Computed values

PBEsol in Quantum ESPRESSO on r²SCAN+rVV10 geometries run on wurtzite-phase AlN (0001) layer between two grounded B-terminated ZrB2 (0001) contacts, 8 cation planes thick, AlB2-type ZrB2 strained to fit the film, abrupt single-domain model (remark: not checked against measurements) finished: out-of-plane electric field in the film (negative if it opposes the polarization) = 7.7 MV/cm
ωB97M-V//ωB97X-D3(BJ) run on gaseous SiCl2(C2H4), name: dichloro(ethylene)silicon (remark: not checked against measurements) finished: vertical ionization energy = 9.48 eV, adiabatic ionization energy = 8.52 eV, adiabatic electron affinity (the anion is rearranged) = 0.66 eV
RPBE + harmonic transition-state theory on rescaled rev-vdW-DF2 geometries and vibrations run on O diffusion from a deeper to a shallower site at Al/Rh-terminated RhAl(110), the most weakly bound atom of an adsorbed layer of 5.3 O atoms/nm² (4 per cell), with the others left on the surface, from its most stable site 2.15 to 4.3 Å deep to that up to 2.15 Å deep (remark: not checked against measurements) finished: log10 of the rate constant in s⁻¹ (200 °C) = 10.8, log10 of the rate constant in s⁻¹ (300 °C) = 11.2, log10 of the rate constant in s⁻¹ (400 °C) = 11.4
ωB97M-V//ωB97X-D3(BJ) run on gaseous CoFCl2, name: dichlorofluorocobalt (remark: not checked against measurements; not a one-electron transition, so may not be a spectrum's first strong band) finished: anion vertical detachment energy = 4.90 eV
RPBE on r²SCAN geometries run on tungsten disilicide (I4/mmm, No. 139), In substituting for Si (InSi), rich limits set by the pure elements or spontaneous vacancies, ignoring other compounds (remark: not checked against measurements; may not be converged with the cell's size) finished: solution energy (W-rich, In from bulk In) = 1.99 eV, solution energy (Si-rich, In from bulk In) = 2.45 eV
DFT (r2SCAN) run on cobalt disilicide (Fm-3m, No. 225), substitutional F (F_Si) in the off-centre configuration finished: relaxation volume (192-site supercell) = 4.0 Å³, distance from the defect atom to the nearest Si atom = 1.75 Å, displacement of the F defect atom from the center of its site = 1.06 Å, Bader charge of the F defect atom = -0.88 e
ωB97M-V//r²SCAN+rVV10 run on δ-ZnCl2(100), reaction Zn(CH3)* + Cl* + CH4(g) → Zn(CH3)2* + HCl(g) at a top Zn atom (originally bonded to 4 Cl), 1.82 nm² cell (remark: not checked against measurements; a state may be metastable) finished: reaction energy of the ligand's uptake = 2.19 eV
PBEsol ΔSCF on r²SCAN+rVV10 geometries run on non-crystalline SiO2 carrying 4.1 Si-CH3 terminations per nm² of surface, C atom (in C3H6O2; bonded to 2 H and 2 C) of reacted EtCOOH (turned into C4H9O2 (with CH3 from the slab, on Si)), coverage 0.69 per nm² (remark: its lab check passed, but had no case like this; one small patch, and a learned potential made the glass; other products may be lower) finished: core-level C 1s binding energy (from the vacuum level of the adsorbate-free surface, calibrated to one measured line) = 289.96 eV
r²SCAN+rVV10//rev-vdW-DF2 run on the reaction CH3CCHC(CH3)O* → CH3CCHCCH3* + O* on Al/Sc-terminated Al3Sc(111) (remark: not checked against measurements) finished: reaction energy (each species adsorbed separately) = -1.81 eV
DFT (r2SCAN) run on Heusler ScCu2In (Fm-3m) (remark: not checked against measurements) finished: share of the Fermi surface area (closed hole pockets) = 58 %, share of the Fermi surface area (closed electron pockets) = 42 %
r²SCAN+rVV10 run on amorphous Ta2O5 with 4.7 OH/nm², reaction Ru(tmm)(CO)3 → Ru(tmm)(CO)2* + CO (Ru(tmm)(CO)3 = tricarbonyl(trimethylenemethane)ruthenium) at a full inhibitor layer of acetic acid (bound by AcOH + OH* → C2H3O2* + H2O; 3.9 per nm²), 1.27 nm² cell (remark: an unconfirmed saddle; one patch of a glass that a learned potential made; the reference layer relaxed to a lower form; the slab has a lower form) finished: Bader charge of the reacting O atom at the transition state = -1.21 e, Bader charge of the reacting Ru atom at the transition state = 0.87 e, Bader charge of the reacting C atom at the transition state = 1.18 e
scalar-relativistic LDA run on single gas-phase pair of neutral I and Lu atoms, lowest electronic state found, head-on collision, by centre-of-mass energy (remark: not checked against measurements) finished: distance of closest approach (at 1 eV) = 2.009 Å, distance of closest approach (at 3 eV) = 1.940 Å, distance of closest approach (at 10 eV) = 1.783 Å, distance of closest approach (at 30 eV) = 1.558 Å, distance of closest approach (at 100 eV) = 1.254 Å, distance of closest approach (at 300 eV) = 0.989 Å
r²SCAN+rVV10 run on (001) surface of CuCl2, top Cu atom (originally bonded to 4 Cl) carrying 1 NMe3, 1.67 nm² cell (remark: a lower magnetic state may exist; a state may be metastable) finished: Bader charge of the Cu atom = 1.00 e, total Bader charge of the ligands = 0.26 e, outward displacement of the Cu atom = 1.63 Å, length of the Cu atom's shortest bond to the surface = 2.28 Å, number of the Cu atom's remaining bonds to the surface = 4
RPBE//r²SCAN+rVV10 run on amorphous HfO2 with 6.7 OH/nm², reaction O-H* + SiMe3(NMe2) → O-SiMe3* + HNMe2 (first ligand exchange), 1.19 nm² cell (remark: not checked against measurements; one patch of a glass that a learned potential made) finished: adsorption energy before reaction (negative if bound) = 0.28 eV, reaction energy (from the separated reactants to the separated products) = -0.37 eV, reaction energy (from the separated reactants to the separated products, at the best site found) = -0.56 eV, reaction energy (from the separated reactants to the adsorbed products, before desorption) = 0.07 eV, desorption energy of the gaseous product = -0.44 eV
r²SCAN+rVV10 run on bare Ru(0001), reaction Ta(NtBu)(NMe2)3 → C10H26N4Ta* + H* (by C-H scission; Ta(NtBu)(NMe2)3 = (tert-butylimido)tris(dimethylamido)tantalum), 1.01 nm² cell (remark: this method missed its lab check on barriers; crowded by its periodic images) finished: activation barrier (from the adsorbed state) = 0.43 eV, transition-state energy (relative to the separated reactants) = -3.59 eV
hybrid DFT (HSE06) run on diamond cubic silicon (Fd-3m, No. 227), Cr-Ge pair (Cr_{i}–Ge_{Si}), charge +1, spin 5/2, about C2v symmetry, nucleus: Si with 4 Si at 2.33 to 2.42 Å and 1 Cr at 2.47 Å, 2.47 Å from the atom with the most spin, mean of 2 alike (remark: the isotropic part lacks core polarization) finished: principal ²⁹Si hyperfine value (smallest in size) = 7.38 MHz, principal ²⁹Si hyperfine value (middle in size) = 7.55 MHz, principal ²⁹Si hyperfine value (largest in size) = 9.49 MHz